[hybrid DFT (HSE06)] cubic BN, oxygen in an interstitial position, q = +1, spin S = 1/2 (remark: from a small supercell, whose images affect the defect strongly): on-site spring constant k_min of oxygen in the most compliant direction = 11.5 eV/Å², on-site force constant of O along the intermediate principal axis = 35.4 eV/Å², on-site spring constant k_max of oxygen in the direction of greatest stiffness = 83.3 eV/Å²
[HSE06 on r²SCAN+rVV10 geometries] HfO₂ in the orthorhombic Pbcn structure with 25% Zr substitution on the cation sublattice, relaxed lattice parameters and positions (zero stress), one Hf₂₄Zr₈O₆₄ SQS, no configurational averaging: computed band gap Eg (counting any defect levels) = 6.37 eV
[r²SCAN+rVV10//rev-vdW-DF2] CCCHCHCHCHCHCO adsorbed on Cu(111) (remark: the same calculation in rev-vdW-DF2 missed its lab check): formation energy w.r.t. CH₄(g) + H₂O(g) + H₂(g) = 12.55 eV
[r²SCAN-D4/SMD//B3LYP-D4 with no outer waters] Hf(OH)₄(H₂O)₂ + C₃H₇NO₂ = Hf(C₃H₆NO₂)(OH)₃(H₂O) + 2 H₂O (aqueous), ligand, in any protonation state: β-alaninate (remark: not checked against measurements, and ωB97M-V/SMD's mean absolute error on binding constants is 8.1 log units): decadic logarithm of Keq at 25 °C = 3.7
[r²SCAN ΔSCF on r²SCAN+rVV10 geometries] bare (110) face of NiAl, C atom (bonded to 2 H and O, and to Ni of the surface) of intact adsorbed HCHO, at a coverage of 1.08/nm² (remark: its lab check passed, but had no case like this): carbon 1s electron binding energy below the Fermi level after calibration against a single experimental peak = 284.39 eV
[r²SCAN+rVV10] O₂ precursor or reactant on a dried a-SiO₂ film surface with strained, exposed Si and 1.4 free OH/nm², coverage 0.69 × 10¹⁴ cm⁻², molecular state (remark: one small patch, and a learned potential made the glass; the surface is metastable, as it has a lower form): adsorption-induced deformation energy of the surface = 0.00 eV, deformation energy of the adsorbate = 0.00 eV, E_int between the deformed adsorbate and surface = -0.22 eV, nonlocal dispersion contribution to the adsorption energy = -0.16 eV, ΔE_ZPE on adsorption = 0.02 eV, highest harmonic wavenumber of the adsorbate = 1617 1/cm
[HSE06+rVV10 on r²SCAN+rVV10 geometries] one Mo atom on free-standing 1H-MoS₂ single layer with one column of S (upper and lower) substituted by O (remark: the same calculation in r2SCAN+rVV10 missed its lab check): E_bind at the most favourable binding site, free-atom reference, positive when bound = 3.01 eV, energy of the transition state for crossing the sheet, with the free atom as zero = 0.48 eV, lowest-energy-site energy with respect to an adatom on the pristine monolayer = -1.80 eV, transition-state energy for passing through the sheet, relative to an adatom on the pristine sheet = 1.69 eV
[DFT-PBEsol] cubic (B1) GaN with 2.08% cation-site Zn and 2.08% anion-site O substitution, relaxed lattice parameters and positions (zero stress), one Ga₄₇ZnN₄₇O SQS, no configurational averaging (remark: not checked against measurements): lattice parameter a = 4.222 Å
[DFT (r2SCAN)] amorphous InGaZnO₄ cooled from the melt at 3 K/ps, Ga atom (bonded to 5 O; 3.80 Å from the defect) at an O vacancy holding two H (charge 0; as two H on metals; the missing O was bonded to 1 In, 1 Ga and 2 Zn; nearest metals Ga at 1.9 Å, Zn at 2.2 Å, In at 2.4 Å, Zn at 2.5 Å and Ga at 3.5 Å) (remark: such values missed their lab check; a learned potential made the glass): C_Q(⁷¹Ga) = -17.5 MHz, quadrupole asymmetry parameter η = 0.43
[HSE06 on r²SCAN geometries] amorphous indium gallium zinc oxide with an atomic ratio of In:Ga:Zn = 2:2:1, In atom (bonded to 6 O at 2.00 to 2.44 Å), defect-free, melt-quenched sample 1 (remark: such values missed their lab check, which had only other elements; a learned potential made the glass): indium-115 quadrupolar coupling C_Q = 231 MHz
[transition-state theory on HSE06-D3(BJ)//r²SCAN+rVV10] H-terminated Si(001)-(2×1), reaction SiCl2(g) + H* → SiHCl2* (insertion in a surface bond) at a surface Ge atom next to Ge, 2.36 nm² surface cell (remark: not checked against measurements): log10 of the rate coefficient in s⁻¹ for crossing the barrier out of the adsorbed state at 800 °C = 10.0, log10 of the rate coefficient in s⁻¹ for crossing the barrier out of the adsorbed state at 1000 °C = 10.5
[r²SCAN+rVV10] Hf₀.₅Zr₀.₅O₂ (111) surface (monoclinic, bulk space group P21/c), with water at a chemical potential of -1.5 eV from a free molecule's energy at 0 K, lowest termination found (remark: not checked against measurements): water coverage = 4.1 H2O per nm²